Calculated properties

r2SCAN on HSE06 geometries run on monoclinic HfO2 (space group No. 14), interstitial Fe (Fe_{i}), charge +2, spin 2, about Ci symmetry, nucleus: Hf with 7 O at 2.03 to 2.24 Å, 3.79 Å from the atom with the most spin, mean of 2 alike (remark: hardly checked against measurements for such a metal; the isotropic part lacks core polarization) finished: ¹⁷⁷Hf Fermi contact hyperfine interaction = 1.67 MHz, ¹⁷⁷Hf anisotropic hyperfine parameter b (A∥ = a + 2b) = 0.23 MHz